1. Cl diffusion along the coincidence interface of Cu(001) with TiN(001), 13:9 surface unit cells, twist angle 33.7°, in-plane strain in TiN of 1.5% and 1.5%: r2SCAN meta-GGA (remark: this method missed its lab check; an idealized interface) energy of substitutional Cl relative to the lowest-energy Cl configuration there 0.10 eV, relative energy of the substitutional Cl–vacancy pair on Cu sites, referenced to the most stable Cl state there 0.00 eV, interstitial or interstitialcy Cl defect energy, with the most stable Cl state there as zero 0.63 eV
2. Cl diffusion along the coincidence interface of Ir(111) with two sheets of graphene, lattice-matched at 13:16 surface cells with a 13.9° twist, mismatch strain of -0.5% and -0.5% taken up by graphene: RPBE+D4 (remark: the same calculation in r2SCAN missed its lab check; an idealized interface) energy of substitutional Cl relative to the lowest-energy Cl configuration there 0.74 eV
3. Cl diffusion along the coincidence interface of Cu(111) with C-terminated 3C-SiC(-1-1-1), 13:9 surface unit cells, twist angle 13.9°, in-plane strain in SiC of -1.4% and -1.4%: DFT (PBEsol) (remark: the same calculation in r2SCAN missed its lab check; an idealized interface) energy of substitutional Cl relative to the lowest-energy Cl configuration there 0.01 eV, relative energy of the substitutional Cl–vacancy pair on Cu sites, referenced to the most stable Cl state there 0.00 eV
4. Cl diffusion along the coherent interface of Ir(111) with Ru(0001), 1:1 coincidence cell, rotation angle 0°, Ru strained by 0.5% and 0.5%: RPBE (remark: the same calculation in r2SCAN missed its lab check; an idealized interface) energy of substitutional Cl relative to the lowest-energy Cl configuration there 0.00 eV, relative energy of the substitutional Cl–vacancy pair on Ir sites, referenced to the most stable Cl state there 0.40 eV
5. Cl diffusion along the Σ9 (114)[1-10] symmetric tilt grain boundary in fcc Cu: r2SCAN meta-GGA (remark: this method missed its lab check) energy of substitutional Cl relative to the lowest-energy Cl configuration there 0.00 eV, relative energy of the substitutional Cl–vacancy pair on Cu sites, referenced to the most stable Cl state there 0.23 eV, interstitial or interstitialcy Cl defect energy, with the most stable Cl state there as zero 0.69 eV
6. Cl diffusion along the Σ5 (210)[001] symmetric tilt grain boundary in fcc Ag: DFT (PBEsol) (remark: the same calculation in r2SCAN missed its lab check) energy of substitutional Cl relative to the lowest-energy Cl configuration there 0.00 eV, relative energy of the substitutional Cl–vacancy pair on Ag sites, referenced to the most stable Cl state there 0.13 eV, interstitial or interstitialcy Cl defect energy, with the most stable Cl state there as zero 0.37 eV
7. Cl GB diffusion in bcc W (along the Σ3(112)[1-10] STGB): RPBE (remark: the same calculation in r2SCAN missed its lab check) energy of substitutional Cl relative to the lowest-energy Cl configuration there 0.00 eV, relative energy of the substitutional Cl–vacancy pair on W sites, referenced to the most stable Cl state there 1.35 eV